First-principles data

CrCu2S4 [I-42m, No. 121], 2 GPa | HISS | calculated E_g: 1.48 eV
ordered Cd0.2Hg0.4Zn0.4Se [I-4m2, No. 119] | PET-OMAD-S (machine-learned potential) | G_Hill: 18.39 GPa | E_VRH: 49.63 GPa | c11: 84.10 GPa | c12: 31.26 GPa | c13: 48.26 GPa | c33: 70.81 GPa
AgSrAsO4 [Cmcm, No. 63], in the CaAgAsO4 lattice | MN12-SX | calculated E_g: 3.08 eV
HfSeH2 [Pmn2_1, No. 31] | PBEsol | average DOS within approximately ±0.2 eV of the Fermi level: 0.009 states/eV per atom